## C10H9BrN4OS [P-1, no. 2]
hybrid DFT (HSE06) results
computed min. direct gap: 3.27 eV
computed band gap in the presence of spin-orbit coupling: 3.19 eV